crystal & space group & case & theory & remark & result \\
\hline
Ni$_{11}$SbAs$_{2}$ & #38 & - & PBE & - & net spin moment 0.00 μ_B/atom \\
CaSe$_{2}$ & #58 & - & PET-OMAD-S (machine-learned potential) & - & atomic volume 28.3 Å³/atom \\
InTa3Bi5 & P6/mmm & on the lattice of InTi3Bi5 & r²SCAN & doubtful & electronic density of states near the Fermi level (within about 0.2 eV) 0.495 states/eV per atom \\
BaDyO6I & P312 & - & r²SCAN & doubtful: the cell isn't fully relaxed & maximum site-projected spin moment 4.855 μ_B \\
Ba2InSbO6 & P4/mmm & - & r²SCAN & - & atomic volume 14.5 Å³/atom \\
Ge$_{5}$Si$_{3}$C$_{6}$ & #8 & -1% equibiaxial strain in (001) & r²SCAN & - & electronic density of states near the Fermi level (within about 0.4 eV) 0.099 states/eV per atom; strain energy E$_{s}$ 2.406 meV atom⁻¹; mean in-plane normal stress in the tension-positive convention -2.995 GPa \\
GeSiO$_{4}$ & #109 & - & r2SCAN+D3(BJ)-ATM & - & average high-frequency dielectric constant 3.599; isotropically averaged refractive index n(λ → ∞) 1.897; birefringence (n$_{e}$ − n$_{o}$) 0.070 \\
Gd$_{3}$Pb$_{7}$ & #65 & - & PBEsol & - & aggregate compressional wave velocity V$_{P}$ 2.808 km/s; transverse acoustic velocity v$_{T}$ in polycrystalline form 1.514 km/s; Debye temperature from elastic wave velocities 166.0 K \\